First-principles data

[DFT-HSE06] orthorhombic bismuth magnesium oxide (Bi₂Mg₄O₉) (Pbcn, No. 60): computed band gap = 2.71 eV